First-principles data

| Compound | Symmetry | System | Functional | Remark | ²⁷Al isotropic hyperfine coupling constant [MHz] | ²⁷Al dipolar hyperfine coupling b (A∥ = a_iso + 2b) [MHz] |
|---|---|---|---|---|---|---|
| α-Al2O3 | R-3c | calcium atom occupying an aluminum lattice site neighboring a gallium atom occupying an aluminum lattice site, charge 0, spin 1/2, about C1 symmetry, nucleus: Al with 6 O at 1.84 to 1.95 Å, 1.95 Å from the atom with the most spin | r2SCAN on HSE06 geometries | the isotropic part lacks core polarization | -11.4 | 1.83 |
| wurtzite AlN | - | zirconium atom occupying an aluminum lattice site neighboring a nitrogen vacancy, charge 0, spin 1, about Cs symmetry, nucleus: Al with 4 N at 1.87 to 1.90 Å, 5.31 Å from the atom with the most spin, mean of 2 alike | r2SCAN on HSE06 geometries | rough, as it's sensitive to the k-mesh; the isotropic part lacks core polarization | 7.30 | 0.92 |